Calculated properties

| crystal | system | method | remark | result |
|---|---|---|---|---|
| SiOCH, modeled as methylated amorphous SiO2 with 2.8 Si-CH3 and 1.4 OH per nm² | reaction O-H* + Co(iPr-amd)2 → O-Co(iPr-amd)* + HiPr-amd (Co(iPr-amd)2 = bis(N,N'-diisopropylacetamidinato)cobalt) at a full inhibitor layer of (dimethylamino)trimethylsilane (bound by SiMe3(NMe2) + H* → SiC3H9* + C2H7N; 0.7 per nm²), cell footprint 1.45 nm² | optB88-vdW//r2SCAN+rVV10 | not checked against measurements; from a constrained structure, not a true saddle; one patch of a glass that a learned potential made; the slab may have a lower form | energy of the transition state with respect to the separated reactants -0.80 eV; energy barrier with respect to the adsorbed state 0.42 eV; inhibitor-induced shift in transition-state energy (inhibited minus uninhibited surface, each at its best site) 0.44 eV |
| clean (0001) surface of ruthenium | (cyclopentadienyl)tris(dimethylamido)hafnium adsorbed on a full inhibitor layer of butyltrihydroxysilane (bound by Si(nBu)(OH)3 → SiC4H11O3* + ½ H2; 5.1 per nm²), cell footprint 1.57 nm² | transition-state theory on optB88-vdW//r2SCAN+rVV10 | not checked against measurements; with estimated vibrations | base-10 logarithm of the rate constant for desorption of the intact molecule in s⁻¹ at 150 °C 9.2; base-10 logarithm of the rate constant for desorption of the intact molecule in s⁻¹ at 250 °C 11.1; base-10 logarithm of the rate constant for desorption of the intact molecule in s⁻¹ at 350 °C 12.4 |
| amorphous HfO2 with 6.7 OH per nm² | reaction [C4H10O3Si]H* + Hf(NMe2)4 → [C4H10O3Si]Hf(NMe2)3* + HNMe2 (Hf(NMe2)4 = tetrakis(dimethylamido)hafnium) at a full inhibitor layer of butyltrihydroxysilane (bound by Si(nBu)(OH)3 + OH* → SiC4H11O3* + H2O; 4.2 per nm²), less one molecule per cell,, 1.19 nm² cell, gas at 10 Pa | transition-state theory on r2SCAN+rVV10 | not checked against measurements; one patch of a glass that a learned potential made; the reference layer relaxed to a lower form; with estimated vibrations | E_a(from adsorbed state, 250 °C) in the Arrhenius rate law 0.09 eV; log10 of the prefactor of the reaction from the adsorbed state in s⁻¹ at 250 °C 10.4; log10 k_fwd (k_fwd in s⁻¹, adsorbed reactant) at 250 °C 9.5; log10 of the reverse rate constant in s⁻¹ at 250 °C 6.9; log10 of the reaction probability per surface collision at 250 °C -1.2 |
| a-Al2O3 (7.2 OH/nm²) | reaction O-[C3H9Si]* + MoO2(acac)2 → O-MoO(acac)2(O[C3H9Si])* (MoO2(acac)2 = bis(acetylacetonato)dioxomolybdenum) at a full inhibitor layer of (dimethylamino)trimethylsilane (bound by SiMe3(NMe2) + H* → SiC3H9* + C2H7N; 2.7 per nm²), less one molecule per cell,, cell footprint 1.11 nm² | optB88-vdW//r2SCAN+rVV10 | not checked against measurements; an unconfirmed saddle; one patch of a glass that a learned potential made; the slab has a lower form | energy of the transition state with respect to the separated reactants 0.68 eV |